[r²SCAN] Li2MgSi (lithium magnesium silicide) in P-43m: formation energy = -0.3 eV per atom
[HSE] Al2GeS in I-42d: formation energy = -0.5 eV per atom
[HSEsol] Ag8In8Te15Br in C2: formation energy = -0.3 eV per atom
[HSE] cubic monocalcium silicate perovskite in Pm-3m: formation energy = -2.9 eV per atom [expt.: CaSiO3 (pseudo-wollastonite): formation enthalpy -376.6 kcal/mol (298 K)]